Ge7C (No. 215), Si atom occupying a C lattice site (SiC), 1 of 4 replaced by GGA-PBE -> energy of substitution -2.60 eV
Al2Ga5Sb7 (No. 44), In atom occupying a Ga lattice site (InGa) (site 1 of 3), 1 of 10 replaced by GGA-PBEsol -> energy of substitution 0.14 eV
Al5GaAs6 (No. 8), Ge atom occupying an As lattice site (GeAs) (site 2 of 6), 1 of 18 replaced by GGA-PBE -> energy of substitution 1.69 eV
cubic perovskite NiCaH3, Pb atom occupying a Ca lattice site (PbCa), 1 of 8 replaced by GGA-PBEsol (remark: doubtful) -> energy of substitution 3.16 eV